the aqueous cleavage of the Si-O bond of Si(C(CH3)3)(OH)2-OSiH3 (a cluster model of a low-k film or a silane's monolayer) by acid hydrolysis with H3O⁺, 3 further explicit waters, etchant at 1 mol/L, associative path; ωB97M-V/C-PCM//B3LYP-D4 (remark: this method missed its lab check; in ωB97M-V/SMD it lies below a neighboring minimum, so is no barrier from that side; probably too high, as the hydronium must stay beside the bond); ΔG‡(TS2) with respect to the separated reactants for Si–O bond scission at 25 °C 94.0 kJ/mol
reaction of H3PO4 with Sn(OH)3–OSn(OH)3 (model compound for SnO2) that cleaves the Sn–O linkage in aqueous solution, 4 further explicit waters, etchant at 1 mol/L, a path on which the metal first binds the new group; LC-ωPBE-D3(BJ)/SMD//B3LYP-D4 (remark: this method missed its lab check; no saddle was found, so a constrained structure stands in for it; includes the metal's uptake of water; the metal may hold too few waters; forms with a further bridge, which can be much lower, were left out); ΔG‡(TS2) with respect to the separated reactants for Sn–O bond scission at 25 °C -82.4 kJ/mol
Si-O bond rupture in the Si(C6H5)(OH)2-OSiH3 model cluster by HF2⁻(aq), representing a low-k film or a silane monolayer, 3 further explicit waters, etchant at 1 mol/L, associative path; ωB97M-V/SMD//B3LYP-D4 (remark: this method missed its lab check; in ωB97M-V/SMD it lies below a neighboring minimum, so is no barrier from that side); Gibbs free energy change from the isolated reactants to the second transition state (hydrogen transfer) at 25 °C 30.6 kJ/mol
aqueous cleavage of the W-O bond of WO2(OH)-OWO2OH (a cluster model of WO3) by oxalic acid, 3 further explicit waters, etchant at 1 mol/L, a path on which the metal first binds the new group; LC-ωPBE-D3(BJ)/SMD//B3LYP-D4 (remark: this method missed its lab check; no saddle was found, so a constrained structure stands in for it; includes the metal's uptake of water; the metal may hold too few waters; forms with a further bridge, which can be much lower, were left out); Gibbs energy at 25 °C of the second transition state, where the tungsten–oxygen bond forms, referenced to infinitely separated reactants -15.5 kJ/mol
the aqueous cleavage of the Si-N bond of SiH(OH)2-NHSiH3 (a cluster model of silicon nitride) by H2PO4⁻, 3 further explicit waters, etchant at 1 mol/L, associative path; ωB97M-V/SMD//B3LYP-D4 (remark: this method missed its lab check; no saddle was found, so a constrained structure stands in for it; in ωB97M-V/SMD it lies below a neighboring minimum, so is no barrier from that side); ΔG‡(TS2) with respect to the separated reactants for Si–N bond scission at 25 °C -2.5 kJ/mol
aqueous cleavage of the Si-H bond of SiH(CH3)2-H (a cluster model of hydrogen-rich SiC or SiCO) by F⁻, 3 further explicit waters, etchant at 1 mol/L, associative path; LC-ωPBE-D3(BJ)/SMD//B3LYP-D4 (remark: this method missed its lab check; in ωB97M-V/SMD it lies below a neighboring minimum, so is no barrier from that side); ΔG‡(TS2) with respect to the separated reactants for Si–H bond scission at 25 °C 98.7 kJ/mol
cleavage of the Si–O bond in Si(OH)3-OH by aqueous HF, 4 further explicit waters, etchant at 1 mol/L, associative path; ωB97M-V/SMD//B3LYP-D4 (remark: this method missed its lab check; in ωB97M-V/SMD it lies below a neighboring minimum, so is no barrier from that side); Gibbs free energy change from the isolated reactants to the second transition state (hydrogen transfer) at 25 °C 26.7 kJ/mol
the aqueous cleavage of the Si-O bond of Si(OH)2-O in the ring Si(OH)2O(SiH2O)3 (a cluster model of SiO2) by HF with H3PO4, 3 further explicit waters, etchant at 1 mol/L, its parts already together, associative path; PBE0-D3(BJ)/SMD//B3LYP-D4 (remark: this method missed its lab check; in ωB97M-V/SMD it lies below a neighboring minimum, so is no barrier from that side); G_rel of transition state 2 (H transfer and Si–O bond rupture, 25 °C, zero at the isolated reactants) 44.6 kJ/mol